{"formula": "reaction TeI4(g) → TeI3(g) + I(g)", "xc": "r2SCAN-D4//ωB97X-D3(BJ)", "remark": "not checked against measurements", "bond dissociation energy at 0 K [eV]": 1.04}